Computed values

SiC3 (Imm2) by r2SCAN → isotropic aggregate VS 9.195 km s⁻¹, elastic-constant Debye temperature TD 1495 K
ordered AuBr0.5Cl0.5 (I4_1md) by r2SCAN → isotropic aggregate VS 0.535 km s⁻¹, elastic-constant Debye temperature TD 60.03 K